Crystal & Method & Remark & E_act vs. separately adsorbed reactants [eV] \\
\hline
surface reaction CH3C(O)2CHC(CH)O(ads) + O(ads) → CH3C(O)2CHC(C)O(ads) + OH(ads) on Ru(10-11) & rev-vdW-DF2 & this method missed its lab check & 1.66 \\